Crystal, System, Method, Remark, Minimum energy thermochemically required for the reaction at 0 K [eV]
gas-phase dissociative ionization e⁻ + WO2(NMe2)2 → WO2(NMe2) + NMe2⁺ + 2 e⁻, -, PBE0-D3(BJ)//ωB97X-D3(BJ), "not checked against measurements; a ground state's spin is unsure; the ion is taken intact, though it has a lower isomer", 12.46
gas-phase electron-impact dissociative ionization e + TiF2(OH) → TiF(OH)⁺ + F + 2e, -, r²SCAN-D4//ωB97X-D3(BJ), not checked against measurements, 13.76
the gas-phase ion-pair formation e⁻ + Si(OH)(OMe)3 → Si(OMe)3⁺ + OH⁻ + e⁻, -, B2GP-PLYP-D3(BJ)//ωB97X-D3(BJ), not checked against measurements, 10.08
gas-phase dissociative electron attachment e⁻ + Nb(NtBu)H2 → NbH2⁻ + NtBu, -, CCSD(T)//ωB97X-D3(BJ), not checked against measurements; some of this molecule's thresholds have a large triples correction, 5.00
electron-induced heterolytic cleavage GeH3(SiH3) → GeH2(SiH3)⁺ + H⁻ in the gas phase, -, B2GP-PLYP-D3(BJ)//ωB97X-D3(BJ), not checked against measurements, 10.31
gas-phase dissociative ionization e⁻ + ZnEt(OSiMe3) → ZnEt⁺ + OSiMe3 + 2 e⁻, -, B2GP-PLYP-D3(BJ)//ωB97X-D3(BJ), not checked against measurements, 11.57
the gas-phase dissociative ionization e⁻ + ZnH(hmds) → Zn(hmds)⁺ + H + 2 e⁻, hmds: bis(trimethylsilyl)amido, PBE0-D3(BJ)//ωB97X-D3(BJ), not checked against measurements, 10.59
process TiF3Cl(g) + e⁻ → TiF2Cl(g) + F⁺(g) + 2e⁻, -, ωB97M-V//ωB97X-D3(BJ), not checked against measurements, 22.86